compound  symmetry  functional  result
TbMn6Ge6  P6/mmm  DFT-r2SCAN  Tb 5d contribution to N(EF) in states per eV per Tb atom 0.25; Mn 3d contribution to N(EF) in states per eV per Mn atom 0.39; Ge 4s contribution to N(EF) in states per eV per Ge atom 0.008; Ge 4p contribution to N(EF) in states per eV per Ge atom 0.10
LaS  P63/mmc  r2SCAN+rVV10  La 5d contribution to N(EF) in states per eV per La atom 0.25; La 4f contribution to N(EF) in states per eV per La atom 0.072; S 3p contribution to N(EF) in states per eV per S atom 0.026
Zn3Rh  I4/mmm  DFT-r2SCAN  Rh 4d contribution to N(EF) in states per eV per Rh atom 0.50; Zn 3d contribution to N(EF) in states per eV per Zn atom 0.009
Ir5Rh2Fe  I4/mmm  DFT-r2SCAN  Fe 3d contribution to N(EF) in states per eV per Fe atom 0.46; Rh 4d contribution to N(EF) in states per eV per Rh atom 0.97; Ir 5d contribution to N(EF) in states per eV per Ir atom 0.83
Cu6La5  Cmmm  DFT-r2SCAN  La 5d contribution to N(EF) in states per eV per La atom 1.08; La 4f contribution to N(EF) in states per eV per La atom 0.11; Cu 3d contribution to N(EF) in states per eV per Cu atom 0.063
Al8La  I4/mmm  DFT-r2SCAN  La 5d contribution to N(EF) in states per eV per La atom 0.58; La 4f contribution to N(EF) in states per eV per La atom 0.19; Al 3p contribution to N(EF) in states per eV per Al atom 0.25
Zr2Ir5Sn  Pbam  DFT-r2SCAN  Zr 4d contribution to N(EF) in states per eV per Zr atom 0.14; Ir 5d contribution to N(EF) in states per eV per Ir atom 0.42; Sn 5s contribution to N(EF) in states per eV per Sn atom 0.015; Sn 5p contribution to N(EF) in states per eV per Sn atom 0.11
Bi2CrZr6  P-62m  DFT-r2SCAN  Zr 4d contribution to N(EF) in states per eV per Zr atom 0.80; Cr 3d contribution to N(EF) in states per eV per Cr atom 0.60; Bi 6s contribution to N(EF) in states per eV per Bi atom 0.004; Bi 6p contribution to N(EF) in states per eV per Bi atom 0.077
Ti5SiSb3  P63/mcm  DFT-r2SCAN  Ti 3d contribution to N(EF) in states per eV per Ti atom 0.80; Si 3p contribution to N(EF) in states per eV per Si atom 0.062; Sb 5s contribution to N(EF) in states per eV per Sb atom 0.006; Sb 5p contribution to N(EF) in states per eV per Sb atom 0.058
Ni3Cr2V(PO4)6  R3  r2SCAN+U  Ni 3d contribution to N(EF) in states per eV per Ni atom 0.71; Cr 3d contribution to N(EF) in states per eV per Cr atom 0.12; V 3d contribution to N(EF) in states per eV per V atom 0.027; P 3p contribution to N(EF) in states per eV per P atom 0.006; O 2p contribution to N(EF) in states per eV per O atom 0.24
SrPd5Bi2  Immm  DFT-r2SCAN  Sr 4d contribution to N(EF) in states per eV per Sr atom 0.35; Pd 4d contribution to N(EF) in states per eV per Pd atom 0.31; Bi 6s contribution to N(EF) in states per eV per Bi atom 0.069; Bi 6p contribution to N(EF) in states per eV per Bi atom 0.58
Pd2SrSi2  I4/mmm  DFT-r2SCAN  Sr 4d contribution to N(EF) in states per eV per Sr atom 0.53; Pd 4d contribution to N(EF) in states per eV per Pd atom 0.38; Si 3p contribution to N(EF) in states per eV per Si atom 0.56
PaY3Tl4Te8  R-3m  r2SCAN+rVV10  Tl 6s contribution to N(EF) in states per eV per Tl atom 0.001; Tl 6p contribution to N(EF) in states per eV per Tl atom 0.017; Y 4d contribution to N(EF) in states per eV per Y atom 0.25; Pa 6d contribution to N(EF) in states per eV per Pa atom 0.33; Pa 5f contribution to N(EF) in states per eV per Pa atom 1.38; Te 5s contribution to N(EF) in states per eV per Te atom 0.002
Ca2PdPt3  R-3m  DFT-r2SCAN  Ca 3d contribution to N(EF) in states per eV per Ca atom 0.22; Pd 4d contribution to N(EF) in states per eV per Pd atom 0.53; Pt 5d contribution to N(EF) in states per eV per Pt atom 0.60
La3Mg3Zn8  Immm  DFT-r2SCAN  La 5d contribution to N(EF) in states per eV per La atom 1.38; La 4f contribution to N(EF) in states per eV per La atom 0.12; Zn 3d contribution to N(EF) in states per eV per Zn atom 0.009
LaPd2Si  Cmcm  DFT-r2SCAN  La 5d contribution to N(EF) in states per eV per La atom 0.67; La 4f contribution to N(EF) in states per eV per La atom 0.096; Pd 4d contribution to N(EF) in states per eV per Pd atom 0.24; Si 3p contribution to N(EF) in states per eV per Si atom 0.52
Ru3W  Pm-3m  DFT-r2SCAN  W 5d contribution to N(EF) in states per eV per W atom 0.40; Ru 4d contribution to N(EF) in states per eV per Ru atom 0.89
RuLaSi  P4/nmm  DFT-r2SCAN  La 5d contribution to N(EF) in states per eV per La atom 1.20; La 4f contribution to N(EF) in states per eV per La atom 0.080; Ru 4d contribution to N(EF) in states per eV per Ru atom 0.45; Si 3p contribution to N(EF) in states per eV per Si atom 0.25
Pu3AgK4Se8  R-3m  r2SCAN+rVV10  Ag 4d contribution to N(EF) in states per eV per Ag atom 0.23; Pu 6d contribution to N(EF) in states per eV per Pu atom 0.038; Pu 5f contribution to N(EF) in states per eV per Pu atom 3.02; Se 4p contribution to N(EF) in states per eV per Se atom 0.15
AuTi2O  Cmcm  DFT-r2SCAN  Ti 3d contribution to N(EF) in states per eV per Ti atom 1.05; Au 5d contribution to N(EF) in states per eV per Au atom 0.12; O 2p contribution to N(EF) in states per eV per O atom 0.078
Pt6MoTa  Pmm2  DFT-r2SCAN  Ta 5d contribution to N(EF) in states per eV per Ta atom 0.35; Mo 4d contribution to N(EF) in states per eV per Mo atom 1.13; Pt 5d contribution to N(EF) in states per eV per Pt atom 0.33
PdRuLa2C  P4/mmm  DFT-r2SCAN  La 5d contribution to N(EF) in states per eV per La atom 0.46; La 4f contribution to N(EF) in states per eV per La atom 0.052; Ru 4d contribution to N(EF) in states per eV per Ru atom 0.68; Pd 4d contribution to N(EF) in states per eV per Pd atom 0.18; C 2p contribution to N(EF) in states per eV per C atom 0.29
In5NiZr  P4/mmm  DFT-r2SCAN  Zr 4d contribution to N(EF) in states per eV per Zr atom 0.79; Ni 3d contribution to N(EF) in states per eV per Ni atom 0.49; In 5s contribution to N(EF) in states per eV per In atom 0.099; In 5p contribution to N(EF) in states per eV per In atom 0.23
La4AgCu6S10  P-1  DFT-r2SCAN  Ag 4d contribution to N(EF) in states per eV per Ag atom 0.46; La 5d contribution to N(EF) in states per eV per La atom 0.082; La 4f contribution to N(EF) in states per eV per La atom 0.050; Cu 3d contribution to N(EF) in states per eV per Cu atom 0.57; S 3p contribution to N(EF) in states per eV per S atom 0.45
La2Al3  Fdd2  DFT-r2SCAN  La 5d contribution to N(EF) in states per eV per La atom 1.18; La 4f contribution to N(EF) in states per eV per La atom 0.10; Al 3p contribution to N(EF) in states per eV per Al atom 0.48
SrIn2Ga  Amm2  DFT-r2SCAN  Sr 4d contribution to N(EF) in states per eV per Sr atom 0.34; In 5s contribution to N(EF) in states per eV per In atom 0.061; In 5p contribution to N(EF) in states per eV per In atom 0.21; Ga 4s contribution to N(EF) in states per eV per Ga atom 0.076; Ga 4p contribution to N(EF) in states per eV per Ga atom 0.29
ZnNiTi  Cmcm  DFT-r2SCAN  Ti 3d contribution to N(EF) in states per eV per Ti atom 0.88; Ni 3d contribution to N(EF) in states per eV per Ni atom 0.25; Zn 3d contribution to N(EF) in states per eV per Zn atom 0.013
In2AuHf3  P4/mmm  DFT-r2SCAN  Hf 5d contribution to N(EF) in states per eV per Hf atom 0.85; Au 5d contribution to N(EF) in states per eV per Au atom 0.12; In 5s contribution to N(EF) in states per eV per In atom 0.013; In 5p contribution to N(EF) in states per eV per In atom 0.14
Ag6Y5Ca  Cmmm  DFT-r2SCAN  Ca 3d contribution to N(EF) in states per eV per Ca atom 0.42; Y 4d contribution to N(EF) in states per eV per Y atom 0.87; Ag 4d contribution to N(EF) in states per eV per Ag atom 0.056
Sn5Ru3Sm2  I-43m  DFT-r2SCAN  Sm 5d contribution to N(EF) in states per eV per Sm atom 0.51; Ru 4d contribution to N(EF) in states per eV per Ru atom 1.05; Sn 5s contribution to N(EF) in states per eV per Sn atom 0.071; Sn 5p contribution to N(EF) in states per eV per Sn atom 0.59
wurtzite-stannite SnHgAg2Se4  -  r2SCAN+rVV10  Ag 4d contribution to N(EF) in states per eV per Ag atom 0.003; Hg 5d contribution to N(EF) in states per eV per Hg atom 0.00; Sn 5s contribution to N(EF) in states per eV per Sn atom 0.00; Sn 5p contribution to N(EF) in states per eV per Sn atom 0.00; Se 4p contribution to N(EF) in states per eV per Se atom 0.005
TlAg2TcBr8  P-1  r2SCAN+rVV10  Tl 6s contribution to N(EF) in states per eV per Tl atom 0.36; Tl 6p contribution to N(EF) in states per eV per Tl atom 0.003; Ag 4d contribution to N(EF) in states per eV per Ag atom 0.028; Tc 4d contribution to N(EF) in states per eV per Tc atom 0.076; Br 4p contribution to N(EF) in states per eV per Br atom 0.089